First-principles data

LAK on r²SCAN geometries run on low-density a-InGaZnO₄ model with ρ = 5.53 g·cm⁻³, In atom (bonded to 6 O at 2.07 to 2.25 Å), defect-free, melt-quenched sample 5 (remark: such values missed their lab check, which had only other elements; a learned potential made the glass; the sign means little, as η is near 1) finished: ¹¹⁵In quadrupolar coupling constant C_Q = -151 MHz